Simulation summary

[DFT-LDA] hexagonal Ru7Ni in P-6m2, hexagonal, ε_biax = -1.5% in the (10-10) plane: DOS near EF (about ±0.2 eV) = 1.096 states/eV per atom
[SOGGA] Mo3InC2 in P63/mmc: DOS near EF (about ±0.4 eV) = 0.658 states/eV per atom
[GGA-PBEsol] CrIr3 in Cmcm: DOS near EF (about ±0.4 eV) = 0.855 states/eV per atom
[MGGAC] monoclinic Pt4WMo in C2/m, monoclinic: DOS near EF (about ±0.2 eV) = 0.548 states/eV per atom